Simulation summary

formula; system; method; remark; result
reaction of the silicon oxynitride model cluster Si(OSiH₃)₂(NH₂)-NHSiH₃ with aqueous H₂F₃⁻ to break the Si–N bond; microsolvated by 3 extra waters, 1 mol/L etchant, associative route; ωB97M-V/SMD//B3LYP-D4; "this method missed its lab check; in ωB97M-V/SMD it lies below a neighboring minimum, so is no barrier from that side"; Gibbs energy of the second transition state relative to the separated reactants (H transfer, 25 °C) -19.1 kJ/mol
NH₃-assisted Si-Ge hydrolysis step in aqueous etching of SiGe (modeled by the SiH(GeH₃)(OH)-GeH₃ cluster); microsolvated by 3 extra waters, 1 mol/L etchant, associative route; PBE0-D3(BJ)/SMD//B3LYP-D4; "this method missed its lab check; in ωB97M-V/SMD it lies below a neighboring minimum, so is no barrier from that side"; Gibbs energy of the second transition state relative to the separated reactants (Si-Ge breaks, 25 °C) 40.9 kJ/mol
OH⁻-mediated Si–N bond breaking in the Si(NH₂)₃-NH₂ cluster model of silicon nitride in water; microsolvated by 6 extra waters, 1 mol/L etchant, associative route; LC-ωPBE-D3(BJ)/SMD//B3LYP-D4; "this method missed its lab check; in ωB97M-V/SMD it lies below a neighboring minimum, so is no barrier from that side"; "Gibbs energy of the second transition state relative to the separated reactants (H transfer, 25 °C) 19.4 kJ/mol; Gibbs energy of the third transition state relative to the separated reactants (Si-N breaks and H transfer, 25 °C) 8.5 kJ/mol"
F⁻-mediated splitting of SnF₃-OSn(OH)₃ (SnO₂ model cluster) at its Sn–O bond under aqueous conditions; 3 added explicit waters, c(etchant) = 1 mol/L, via initial addition of the new group to the metal; ωB97M-V/C-PCM//B3LYP-D4; "this method missed its lab check; no saddle was found, so a constrained structure stands in for it; includes the metal's uptake of water; the metal may hold too few waters; forms with a further bridge, which can be much lower, were left out"; Gibbs energy of the second transition state relative to the separated reactants (Sn-O breaks, 25 °C) -145.9 kJ/mol
aqueous cleavage of the Si-O bond of Si(CH₂NH₂)(OH)₂-OSiH₃ (a cluster model of a low-k film or a silane's monolayer) by HF with H₃O⁺; 3 additional explicit water molecules, 1 M preassociated etchant, associative pathway; ωB97M-V/SMD//B3LYP-D4; "this method missed its lab check; in ωB97M-V/SMD it lies below a neighboring minimum, so is no barrier from that side"; Gibbs energy of the second transition state relative to the separated reactants (H transfer, 25 °C) -41.3 kJ/mol
HF₂⁻-mediated Sc–N bond scission in the ScN model cluster Sc(OH)₂(H₂O)-NHSc(OH)₂(H₂O) in water; 3 added explicit waters, c(etchant) = 1 mol/L, via initial addition of the new group to the metal; LC-ωPBE-D3(BJ)/SMD//B3LYP-D4; "this method missed its lab check; includes the metal's uptake of water; the metal may hold too few waters; forms with a further bridge, which can be much lower, were left out"; "Gibbs energy of the second transition state relative to the separated reactants (Sc-F forms and Sc-O breaks, 25 °C) -64.1 kJ/mol; Gibbs energy of the third transition state relative to the separated reactants (Sc-N breaks and H transfer, 25 °C) -74.1 kJ/mol"
Si-N bond breaking in silicon nitride (modeled by the cluster Si(OH)F₂-NHSiH₃) by an aqueous etchant of HF plus HCl; 3 additional explicit water molecules, 1 M preassociated etchant, associative pathway; ωB97M-V/SMD//B3LYP-D4; "this method missed its lab check; no saddle was found, so a constrained structure stands in for it"; Gibbs energy of the second transition state relative to the separated reactants (Si-N breaks, 25 °C) -8.9 kJ/mol
aqueous-phase Si–Sb bond cleavage of Si(OH)₃–SbH₂ by the HF₂⁻ anion (cluster model of Si doped with Sb); microsolvated by 3 extra waters, 1 mol/L etchant, associative route; r²SCAN-D4/SMD//B3LYP-D4; "this method missed its lab check; in ωB97M-V/SMD it lies below a neighboring minimum, so is no barrier from that side"; Gibbs energy of the second transition state relative to the separated reactants (Si-Sb breaks, 25 °C) 22.5 kJ/mol
OH⁻-mediated Si–O bond scission in the SiO₂ model cluster SiF₃-OSi(OH)₃ in water; microsolvated by 2 extra waters, 1 mol/L etchant, associative route; ωB97M-V/C-PCM//B3LYP-D4; "this method missed its lab check; in ωB97M-V/SMD it lies below a neighboring minimum, so is no barrier from that side"; Gibbs energy of the second transition state relative to the separated reactants (Si-O forms, 25 °C) -75.5 kJ/mol
cluster-model (Si10, H-capped, (100)-like) edge Si(OH)₂-Si bond under oxidation by H₂O₂ with HCl in aqueous solution; 3 extra explicit H2O, preassociated etchant at 1 mol/L, multistep oxidation; PBE0-D3(BJ)/SMD//B3LYP-D4; "this method missed its lab check; in ωB97M-V/SMD it lies below a neighboring minimum, so is no barrier from that side"; Gibbs energy of the second transition state relative to the separated reactants (H transfer, 25 °C) 58.0 kJ/mol
the aqueous cleavage of the Si-O bond of Si(OH)3-OB(OH)3⁻ (a cluster model of borosilicate glass) by water (helped by NH3); 3 further explicit waters, etchant at 1 mol/L, associative path; ωB97M-V/C-PCM//B3LYP-D4; "this method missed its lab check; in ωB97M-V/SMD it lies below a neighboring minimum, so is no barrier from that side"; Gibbs energy of the second transition state relative to the separated reactants (H transfer, 25 °C) 50.8 kJ/mol
HF-assisted hydrolysis of the Si-O bond of Si(OH)₃-OH in aqueous solution; microsolvated by 3 extra waters, 1 mol/L etchant, associative route; ωB97M-V/SMD//B3LYP-D4; "this method missed its lab check; in ωB97M-V/SMD it lies below a neighboring minimum, so is no barrier from that side"; "Gibbs energy of the second transition state relative to the separated reactants (H transfer, 25 °C) 77.5 kJ/mol; Gibbs energy of the third transition state relative to the separated reactants (H transfer, 25 °C) 77.0 kJ/mol; Gibbs energy of the fourth transition state relative to the separated reactants (Si-O breaks and H transfer, 25 °C) 61.9 kJ/mol"
the aqueous cleavage of the Si-H bond of SiH(GeH3)F-H (a cluster model of SiGe) by OH⁻; 3 further explicit waters, etchant at 1 mol/L, associative path; ωB97M-V/SMD//B3LYP-D4; "this method missed its lab check; no saddle was found, so a constrained structure stands in for it"; Gibbs energy of the second transition state relative to the separated reactants (Si-H breaks, 25 °C) 20.3 kJ/mol
HF₂⁻-induced cleavage of the Sn-O bond in the Sn(CH₃)₂(OH)-OSn(OH)₂CH₃ cluster model of a tin-oxo resist, in aqueous solution; 3 added explicit waters, c(etchant) = 1 mol/L, via initial addition of the new group to the metal; r²SCAN-D4/SMD//B3LYP-D4; "this method missed its lab check; no saddle was found, so a constrained structure stands in for it; includes the metal's uptake of water; the metal may hold too few waters; forms with a further bridge, which can be much lower, were left out"; "Gibbs energy of the second transition state relative to the separated reactants (Sn-F forms, 25 °C) -9.8 kJ/mol; Gibbs energy of the fourth transition state relative to the separated reactants (Sn-O breaks, 25 °C) -12.1 kJ/mol"
HF₂⁻-mediated Ge–O bond scission in the GeO₂ model cluster Ge(OH)₃-OGe(OH)₃ in water; microsolvated by 4 extra waters, 1 mol/L etchant, associative route; r²SCAN-D4/SMD//B3LYP-D4; "this method missed its lab check; in ωB97M-V/SMD it lies below a neighboring minimum, so is no barrier from that side"; Gibbs energy of the second transition state relative to the separated reactants (H transfer, 25 °C) -12.1 kJ/mol